First-principles data

Q: What does r²SCAN+rVV10 give for the barium tritelluride (100) surface [P-42_1m] (15.8 Å slab)?
A: The ionization energy is 5.18 eV.

Task: estimate the PBE+D3(BJ) result for an atomically thin sheet of ZrV2O6H2 [P-3m1] (2 ML).
Answer: ionization energy 7.83 eV

Task: estimate the GGA-PBE result for a neutral W vacancy in a sheet of WS2 (36-atom cell).
Answer: ionization energy 5.63 eV

Task: estimate the r²SCAN+D3(BJ) result for an atomically thin sheet of ordered HfS1.25Se0.75 [Cm] (2 ML).
Answer: ionization energy 6.24 eV

Q: What does HSE give for an atomically thin sheet of Sn3PbS2Se2 (remark: doubtful)?
A: The ionization energy is 4.43 eV.

Q: What does WC give for the ordered Sn0.25Si0.25Ge0.5 (11-20) surface [P3m1] (film thickness: 6.2 Å, termination: H)?
A: The ionization energy is 4.95 eV.

Q: What does LDA give for the wurtzite boron monophosphide (10-10) surface (13.9 Å slab)?
A: The ionization energy is 5.16 eV.

Q: What does GGA-PBE give for the ordered AlP0.2As0.8 (11-20) surface [R3m] (6.0 Å slab)?
A: The ionization energy is 5.39 eV.

Task: estimate the AM05 result for the (11-20) surface of Cd2ZnS2Se [P3m1] (8.3 Å film).
Answer: ionization energy 5.84 eV

Task: estimate the WC result for the (11-20) surface of alpha-LiGaO2 [R-3m] (5.8 Å film).
Answer: ionization energy 6.04 eV

Task: estimate the PBE+D3(BJ) result for the InGaAl2N4 (010) surface [Cm] (8.1 Å slab).
Answer: ionization energy 5.47 eV

Q: What does GGA-PBE give for the Sr2OS (11-20) surface [R-3m] (7.8 Å slab)?
A: The ionization energy is 4.16 eV.

Q: What does vdW-DF-cx give for the Li2BiNbO6 (11-20) surface [R-3] (7.7 Å slab)?
A: The ionization energy is 6.99 eV.

Q: What does HSE06@PBE give for a (0001) surface slab of aluminum(III) oxide (film thickness ~13 Å)?
A: The ionization energy is 7.91 eV.

Task: estimate the HSE06@PBE result for a (11-20) surface slab of cadmium monosulfide (thickness of about 8 Å, with substitution of the outermost S by Se).
Answer: ionization energy 6.60 eV

Q: What does r²SCAN+D4 give for an atomically thin sheet of diarsenic triselenide [C2/m] (1 monolayer)?
A: The ionization energy is 5.29 eV.